When the reaction (O)2Zr(C5H5)(NMe2)* + H2O → (O)2Zr(C5H5)(OH)* + HNMe2 (co-reactant's ligand exchange; following O-H* + ZrCp(NMe2)3 → O-Zr(C5H5)(NMe2)2* + HNMe2 and then O-H* + O-Zr(C5H5)(NMe2)2* → (O)2Zr(C5H5)(NMe2)* + HNMe2; the grafted Zr is bonded to two O of the surface) on a-SiO2 (4.1 OH/nm²) (periodic cell with a 1.45 nm² cross section) is calculated with transition-state theory on RPBE//r2SCAN+rVV10 (remark: r2SCAN+rVV10 missed its lab check on barriers; a higher saddle may lie on the way; one patch of a glass that a learned potential made; the reference surface relaxed to a lower form), the base-10 log of the elementary-step rate constant, in s⁻¹, from the adsorbed initial state at 300 °C is 5.0 and the base-10 log of the elementary-step rate constant, in s⁻¹, from the adsorbed initial state at 400 °C is 5.8.
When the reaction ZrCp(NMe2)3 → Zr(C5H5)(NMe2)2* + NMe2* (dissociative adsorption) on bare β-Si3N4(0001) (periodic cell with a 1.50 nm² cross section) is calculated with transition-state theory on HSE06-D3(BJ)//r2SCAN+rVV10 (remark: r2SCAN+rVV10 missed its lab check on barriers), the base-10 log of the elementary-step rate constant, in s⁻¹, from the adsorbed initial state at 100 °C is -3.7, the base-10 log of the elementary-step rate constant, in s⁻¹, from the adsorbed initial state at 200 °C is -0.2, the base-10 log of the elementary-step rate constant, in s⁻¹, from the adsorbed initial state at 300 °C is 2.0 and the base-10 log of the elementary-step rate constant, in s⁻¹, from the adsorbed initial state at 400 °C is 3.6.